First-principles data

Mg3SiN (space group Pm-3m) by PBEsol -> volume per atom 15.0 A^3/atom